According to r²SCAN, zirconium monoxide (Pm-3m) has a calculated band gap of 0.00 eV.